CdNbO6Ta [P3, no. 143] by r2SCAN meta-GGA => density ρ 6.98 g/cc, energy relative to competing phases 39 meV atom⁻¹, cohesive energy 6.25 eV atom⁻¹
NiPSc [Pnma, no. 62] by r2SCAN meta-GGA => density ρ 5.39 g/cc, cohesive energy 5.30 eV atom⁻¹, density of states at the Fermi level 0.05 per eV per atom
cubic trimagnesium diphosphide by r2SCAN meta-GGA => shear modulus 36 GPa, Young's modulus (Y) 90 GPa
NbO4SrTa [Pmc21, no. 26] by HSE06 hybrid DFT => volume per atom 13.3 A^3/atom